Computed values

dried a-SiO$_{2}$ with strained, exposed Si atoms and 1.4 free OH groups per nm², C atom (in C6H16NSi; bonded to 3 H and C; one of 4 alike) of reacted SiH3(NiPr2) (split into C6H16NSi (on O) and H (on Si)), coverage = 0.69/nm2 | HSE06 ΔSCF on r²SCAN+rVV10 geometries (remark: its lab check passed, but had no case like this; one small patch, and a learned potential made the glass; the surface is metastable, as it has a lower form; other products may be lower) | core-level C 1s binding energy (from the vacuum level of the adsorbate-free surface, calibrated to one measured line): 290.07 eV
2×1-reconstructed Si(100) slab with both atoms of every dimer singly H-terminated, C atom (in C3H9HfO3; bonded to 3 H and O; one of 3 alike) of the adsorbed product of the step Si-H* + Hf(OMe)4 → Si-Hf(OMe)3* + MeOH, coverage = 0.85/nm2 | r²SCAN ΔSCF on r²SCAN+rVV10 geometries (remark: its lab check passed, but had no case like this; the product may have lower forms) | core-level C 1s binding energy (from the vacuum level of the adsorbate-free surface, calibrated to one measured line): 291.61 eV
clean Ru(0001), C atom (bonded to 3 H and N; one of 2 alike) of intact adsorbed HNMe2, coverage = 0.99/nm2 | r²SCAN ΔSCF on r²SCAN+rVV10 geometries (remark: its lab check passed, but had no case like this) | core-level C 1s binding energy (from the Fermi level, calibrated to one measured line): 285.58 eV
hydroxylated monoclinic HfO2(-111), with 2.3 terminal OH and 2.3 bridging OH per nm², C atom (in CHO2; bonded to H and 2 O) of reacted HCOOH (split into CHO2 (on Hf) and H (on O)), coverage 0.76 per nm² | PBEsol ΔSCF on r²SCAN+rVV10 geometries (remark: its lab check passed, but had no case like this; other products may be lower; less sure, as electrons probably drifted into a level that the hole pulls down) | core-level C 1s binding energy (from the vacuum level of the adsorbate-free surface, calibrated to one measured line): 293.68 eV
bare (0001) surface of α-Al$_{2}$O$_{3}$, C atom (bonded to 3 H and Ga; C-Ga 1.98 Å) of intact adsorbed GaMe3, coverage = 0.73/nm2 | HSE06 ΔSCF on r²SCAN+rVV10 geometries (remark: its lab check passed, but had no case like this; at best metastable, as a reacted form is lower) | core-level C 1s binding energy (from the vacuum level of the adsorbate-free surface, calibrated to one measured line): 289.14 eV